* K2S in Fm-3m, (111) surface, 17.2 Å film: LAK (remark: doubtful: it includes the strain energy of another functional's geometry) specific surface energy 0.23 J/m^2
* tetragonal ordered Sc0.5In0.5N(1 1 0) in P4/mmm, 6.8 Å thick layer: PBEsol specific surface energy 1.06 J/m^2
* Fe4Co in I4/m, (110) surface, 9.0 Å film: MEAM (force field) specific surface energy 2.44 J/m^2
* Ir3Rh in C2/m, (010) surface, 8.1 Å film: r2SCAN (remark: doubtful: it includes the strain energy of another functional's geometry) specific surface energy 3.04 J/m^2
* KIn3 in Fm-3m, (110) surface, 5.4 Å film: PBE (remark: doubtful: it includes the strain energy of another functional's geometry) specific surface energy 0.08 J/m^2
* tetragonal intermetallic Th2Cu(1 0 1) in I4/mcm, 11.1 Å thick layer: r2SCAN specific surface energy 1.29 J/m^2
* In3PAsSb in P3m1, (11-20) surface, 8.7 Å film: PBEsol specific surface energy 0.47 J/m^2
* NbGaC2 in P-3m1, (11-20) surface, 8.8 Å film: PBE (remark: doubtful: it includes the strain energy of another functional's geometry) specific surface energy 1.72 J/m^2